Computed values

reaction 2 MoOCl3(g) + 2/3 B2H6(g) → Mo(s) + MoO2Cl2(g) + 4/3 BCl3(g) + 2 H2(g) | rev-vdW-DF2 (remark: this method missed its lab check, putting depositions too far uphill) | electronic reaction energy -1.52 eV | reaction free energy with each gas at 1 bar (200 °C) -2.30 eV | reaction free energy with each gas at 1 bar (300 °C) -2.41 eV | reaction free energy with each gas at 1 bar (400 °C) -2.53 eV
gas-phase reaction Ir(C5Me5)(C2H4)2 → Ir(C5Me5)(C2H4) + C2H4 | a collision-limit estimate on ωB97M(2)//PBE0-D3(BJ) (remark: not checked against measurements) | log10 of an upper bound on the high-pressure rate constant in s⁻¹ (200 °C) -4.0 | log10 of an upper bound on the high-pressure rate constant in s⁻¹ (300 °C) 0.0 | log10 of an upper bound on the high-pressure rate constant in s⁻¹ (400 °C) 2.7
[MoCl2(OH)4]2- in aqueous media, oct., spin mult. 3 | ωB97M-V/SMD//B3LYP-D4 with 12 explicit outer waters | total intrinsic atomic orbital charge on the outer waters -0.53 e
amorphous InGaZnO4, Ga atom (neighbours O at 1.79, 1.87 and 1.87 Å; nearest metal Zn at 2.76 Å; 1.72 Å from the defect) with the most spin in its sphere at an O vacancy (charge +1; the missing O was bonded to 2 Ga and 1 Zn; nearest metals Ga at 1.7 Å, Zn at 1.9 Å, In at 2.8 Å, Ga at 2.8 Å and In at 3.4 Å) | LAK on r2SCAN geometries (remark: not checked against measurements; a learned potential made the glass; the isotropic part lacks core polarization; this form is never the stable one in HSE06) | isotropic ⁶⁹Ga hyperfine coupling 1493 MHz | principal ⁶⁹Ga hyperfine value (smallest in size) 1416 MHz | principal ⁶⁹Ga hyperfine value (middle in size) 1417 MHz | principal ⁶⁹Ga hyperfine value (largest in size) 1646 MHz